Calculated properties

optB88-vdW//rev-vdW-DF2 gives the formation of atomic boron and hexafluoroacetylacetonate from BOC(CF3)(CHC(CF3)(O)) on Ru(0001) (all species adsorbed) (hfac: hexafluoroacetylacetonate) (remark: not checked against measurements) a ΔrE for separately adsorbed species of 0.48 eV.
HSE06-D3(BJ)//r2SCAN+rVV10 predicts that the etch step (*O)3Si(CH3) + H2O(g) → (*O)3Si(OH) + CH4(g) (H2O replacing CH3) on amorphous SiO2 with 4.1 × 10¹⁴ Si-CH3 groups/cm² (at the silicon atom originally bound to oxygen at 1.62, 1.64 and 1.67 Å and to carbon at 1.85 Å, with the 1.85 Å bond being cleaved, 1.45 nm² slab model) (remark: not checked against measurements; one patch of a glass that a learned potential made; one site of one small amorphous model) has a ΔE_ads prior to reaction (< 0 when bound) of -0.35 eV.
ωB97M-V//ωB97X-D3(BJ) predicts that gaseous c-C6H12 (name: cyclohexane) has a vertical ionisation energy (VIE) of 10.52 eV and an adiabatic ionization energy of 9.71 eV.
HSE06 predicts that a gallium atom occupying an aluminum lattice site in α-aluminum(III) oxide (net magnetization 1 μB (q = +1), 0 μB (q = 0)) (remark: from an extrapolated curve; such barriers missed their lab check, and real ones can be far lower) has a classical barrier for hole capture at charge state 0 (configuration-coordinate diagram) of 0.24 eV and a nonradiative hole capture barrier in the Marcus approximation, charge state 0 before capture of 0.26 eV.
transition-state theory on CCSD(T)//PBE0-D3(BJ) predicts that the gas-phase reaction Li(OEt) → Li(OH) + C2H4 (remark: not checked against measurements) has a log10 of the HPL rate constant k∞ in s⁻¹ at 200 °C of -13.6, a log10 of the HPL rate constant k∞ in s⁻¹ at 300 °C of -8.9 and a log10 of the HPL rate constant k∞ in s⁻¹ at 400 °C of -5.5.
PBEsol ΔSCF on r2SCAN+rVV10 geometries gives an O atom (in C5H9O2; bonded to H and C; donating an H bond to O) of reacted acetylacetone (enol) (turned into C5H9O2 (with H from the slab, on Si)) on Si(100)-(2×1) with two H atoms per dimer, one at each end (adsorbed at an areal density of 0.85/nm²) (remark: not checked against measurements; other products may be lower) a core-level O 1s binding-energy shift (relative to O bonded to H and C in gaseous Hacac) of -1.39 eV.
r²SCAN gives a silicon interstitial in InAl7N8 (Cm, no. 8) (ordered alloy) a nearest-neighbour Si–N distance, charge state +2 of 1.71 angstrom, a nearest-neighbour Si–N distance, charge state -1 of 1.72 angstrom and a nearest-neighbour Si–N distance, charge state -2 of 1.81 angstrom.
PBE0-D3(BJ) gives the gas-phase reaction SnEtCl3 → SnEtCl2 + Cl a Sn-L bond length in the reactant (L = leaving ligand, bound through Cl) of 2.317 angstrom, a total Wiberg-Mayer bond index to the leaving ligand of 0.82, a reciprocal of the compliance constant of the bond that breaks of 225 N/m, a QTAIM charge of the leaving ligand in the reactant of -0.57 e and a vertical electronic dissociation energy (unrelaxed fragments) of 379 kJ/mol.
r2SCAN+rVV10 gives an O atom (bonded to Mo, and to 2 Cu of the surface) of intact adsorbed MoO2Cl2 on Cu(111) (clean surface) (adsorbed at an areal density of 1.14/nm²) (remark: partly dissociated, with a bond stretched by over 18%; at best metastable, as a reacted form is lower) an O-Mo bond distance of 1.78 angstrom, a shortest O–Cu_surf bond distance of 2.09 angstrom, a d_max(O–Cu) to the surface of 2.23 angstrom and a height relative to the topmost heavy atom of the surface before adsorption of 1.8 angstrom.
optB88-vdW//rev-vdW-DF2 predicts that a (10-12)-oriented surface of WAl5 (P6322, no. 182) (outer planes as cut: AlW/Al2/Al2/Al2 at depths of 0.0/0.5/1.0/1.5 Å) (remark: not checked against measurements) has an E_surf (at mid-range chemical potentials) of 2.03 J/m2.
r2SCAN on r2SCAN+rVV10 geometries predicts that an O atom (in ClMoO2; bonded to Mo; accepting an H bond from O; one of 2 alike) of the adsorbed product of the step O-H* + MoO2Cl2 → O-MoO2Cl* + HCl on a-InGaZnO4 (6.9 OH/nm²) (adsorbed at an areal density of 0.86/nm²) (remark: one small patch, and a learned potential made the glass; the surface is metastable, as it has a lower form; the product may have lower forms) has a Q_Bader of O (ground state) of -0.87 e and a range of initial-state O 1s core-level shifts among like atoms (max − min) of 0.31 eV.
r2SCAN ΔSCF on r2SCAN+rVV10 geometries predicts that a C atom (in C2H6N; bonded to 3 H and N; one of 2 alike) of the adsorbed product of the step Ti(NMe2)4 → Ti(NMe2)3* + NMe2* on 0.5 ML O(3-fold hollow)/Mo(110)-(2×1) (adsorbed at an areal density of 0.89/nm²) (remark: not checked against measurements; the product may have lower forms) has a C 1s binding energy shift with respect to C bound to 3 H and one N in gas-phase TDMAT (work function of the adsorbate-free surface added) of -0.55 eV, an initial-state part of the C 1s shift (relative to C bonded to 3 H and N in gaseous Ti(NMe2)4, after adding the adsorbate-free surface's work function) of 1.59 eV and a final-state (screening) part of the C 1s shift (relative to C bonded to 3 H and N in gaseous Ti(NMe2)4, after adding the adsorbate-free surface's work function) of -2.14 eV.
optB88-vdW on rev-vdW-DF2 geometries gives an ordered monolayer of the phosphonic acid C10H6F17O3P (R-PO(OH)2 → RPO3H* + ½ H2, R = 1H,1H,2H,2H-perfluorodecyl) on uncoated TiN(100) substrate (packing density 3.74 molecules/nm², 2 per supercell) (remark: this kind of calculation missed its lab check; such changes were mostly too negative; noisy by about 0.05 eV) a coating-induced work function change of 1.70 eV.
RPBE on rescaled rev-vdW-DF2 geometries gives the atomic N adsorbate on the Ta(110) slab (1.6 N/nm², most stable site) (remark: the same calculation in rev-vdW-DF2 missed its lab check on pure metals) a reaction energy ΔE of NH3(g) → N(ads) + 3/2 H2(g) (ΔE < 0 exothermic) of -1.72 eV.
rev-vdW-DF2 gives the cyclo[CH(SiH)CHCHCHCH](a) → cyclo[CH(Si)CHCHCHCH](a) + H(a) step on a CoSi2(111) slab with Si termination (remark: this method missed its lab check) an energy barrier for the surface reaction from the adsorbed initial state of 0.88 eV.
r2SCAN on r2SCAN+rVV10 geometries gives a freestanding (110)-oriented HfO2 thin film 8 cation layers thick, cut from the ferroelectric orthorhombic Pca2_1 phase (biaxially strained by -3%, bare surfaces, polar axis [001]) (remark: not checked against measurements) an energy of the corresponding bulk at the same strain with respect to unstrained monoclinic (P21/c) bulk of 168.5 meV per cation.
r2SCAN-D4//ωB97X-D3(BJ) predicts that the gas-phase DEA channel C2F5I + e⁻ → CF2I + CF3⁻ (parent molecule: pentafluoroiodoethane) (remark: not checked against measurements) has a 0 K thermochemical threshold energy of 1.99 eV.
TASK on r2SCAN geometries gives InGaZnO4 (R3m) with W on 11.1% of the Zn sites (1.4×10²¹ cm⁻³) (crystal with Ga and Zn in separate layers, periodic array of neutral dopants, at the undoped r2SCAN lattice, site symmetry m, no spin-orbit coupling) (remark: not checked against measurements; one dopant per cell can't show mixed charge states) a no. of mobile electrons per dopant atom of 2.
HSE06 on r2SCAN geometries predicts that an O atom (bonded to 3 In and 1 Ga; 2.79 Å from the defect) at an O vacancy holding one H (charge +1; as H on metal; the missing O was bonded to 4 In; nearest metals In at 2.1 Å, In at 2.2 Å, In at 2.3 Å, In at 3.0 Å and Ga at 3.3 Å) in amorphous In-Ga oxide (In:Ga = 3:1) (remark: such values missed their lab check; a learned potential made the glass) has a ¹⁷O C_Q of 3.25 MHz.
scalar-relativistic ωB97M-V predicts that an isolated pair of neutral W and Os atoms (lowest electronic state found, relative to the separate atoms) (remark: not checked against measurements; lacks spin-orbit coupling, which matters here) has a potential energy of interaction with the atoms 1.8 Å apart of -0.847 eV and a potential energy of interaction with the atoms 2 Å apart of -3.006 eV.
rev-vdW-DF2//PBE0-D3(BJ) predicts that the gas-phase reaction CH3CH(CH3)NCCHNC(CH3)CH3 → CH3C(CH3)NCH + CH3CH(CH3)NC (remark: not checked against measurements) has an enthalpy of reaction at 298 K of 187.1 kJ/mol.
PBE0-D3(BJ) on r2SCAN+rVV10 geometries gives the reaction Si-C + H2 → Si-H + H-C of one molecule with one Si-C bond in amorphous SiBCN with 8 at.% H (Si28B24N54C8H10 model) (one typical bond, r = 1.96 Å, θ(Si–C–X) = 80°/108°/134°, nearest neighbors of attacked Si: 3 N and 1 C, of leaving C: 1 B and 3 Si) (remark: not checked against measurements; the glass is a bond-switching model; this glass's gap and easiest reactions may be those of defects) a reactant complex energy with respect to the isolated molecule and the empty glass of 2.40 eV.
rev-vdW-DF2 gives O2 on Rh(111) with 11.9 preadsorbed O atoms per nm² (surface cell area 1.01 nm²) a closest O(ads)–Rh(surf) contact of 1.99 angstrom and an intramolecular O–O bond length of the adsorbed species of 1.38 angstrom.
PBEsol predicts that vanadium (V, which isn't a vacancy) on Ir's site next to a vacancy of Ir in fcc Ir (Fm-3m) (in the lowest form on its migration path) (remark: a rival form or path lies close; this method missed its lab check) has a lowest principal value of the force dipole tensor (positive when it dilates the crystal) of -16.6 eV, an intermediate principal elastic dipole component (sign convention: positive = expansive) of -16.6 eV and a largest principal value of the elastic dipole tensor (positive for lattice expansion) of -15.8 eV.
PBEsol gives a vacancy on the titanium sublattice next to a zinc atom occupying a titanium lattice site in C54 titanium disilicide (lowest-energy structure on the migration pathway) (remark: not checked against measurements) a lowest principal value of the force dipole tensor (positive when it dilates the crystal) of -7.1 eV, an intermediate principal elastic dipole component (sign convention: positive = expansive) of -0.7 eV and a largest principal value of the elastic dipole tensor (positive for lattice expansion) of 2.4 eV.
r²SCAN predicts that a single interstitial Ru atom in a-Pd80Si20 (relaxation started from the biggest holes in the network, averaged over sites) (remark: a learned potential made the glass) has an atoms-in-molecules (AIM) charge on Ru in its relaxed site of -0.23 e, a volume of the Bader basin of Ru at its resting site of 15.7 Å3, a Ru magnetic moment at the energy minimum of 0.2 μB and a nearest-neighbour distance from Ru at its equilibrium position of 2.34 angstrom.
CCSD(T)//ωB97X-D3(BJ) predicts that the gas-phase dissociative ionization e⁻ + TaMeCl2 → TaCl2 + CH3⁺ + 2 e⁻ (remark: not checked against measurements; a ground state's spin is unsure) has a 0 K thermochemical threshold energy of 12.77 eV.
r²SCAN predicts that Al0.67Sc0.33N (wurtzite), B content 2.08% of cation sites (fully relaxed, single Al31Sc16BN48 SQS) (remark: the same calculation in r2SCAN+rVV10 missed its lab check) has a high-frequency dielectric constant perpendicular to the c axis of 4.98 and an ε∞ (E ∥ c) of 5.23.
r2SCAN-D4//ωB97X-D3(BJ) gives gaseous W(CO)(PH3)⁻ (doublet, anion of: carbonyl(phosphine)tungsten) an E_elec(S = 3/2) − E_elec(S = 1/2) of 0.15 eV.
harmonic transition-state theory on RPBE//rev-vdW-DF2 gives the surface dissociation step CH3CH(CH3)NCCH3* + * → CH3CH(CH3)NCCH2* + H* on Ni/Si-terminated NiSi(111) a log10 of the forward rate constant in s⁻¹ at 200 °C of 0.3, a log10 of the forward rate constant in s⁻¹ at 300 °C of 2.4, a log10 of the forward rate constant in s⁻¹ at 400 °C of 4.0 and a log10 of the reverse rate constant in s⁻¹ at 300 °C, per site at unit coverages of 3.9.
r²SCAN gives a Ga atom (bonded to 5 O at 1.86 to 2.04 Å) in amorphous Ga-Zn-O with Ga:Zn = 2:1 (undefected host, quenched structure no. 1) (remark: such values missed their lab check; a learned potential made the glass) a C_Q (e²qQ/h) of ⁷¹Ga of -11.2 MHz and an electric field gradient asymmetry parameter of 0.72.
CCSD(T)//ωB97X-D3(BJ) gives the gas-phase dissociation RhMe → Rh + CH3 (remark: not checked against measurements; a ground state's spin is unsure; an atom's spin-orbit lowering may be too small) a BDE(0 K) of 2.37 eV.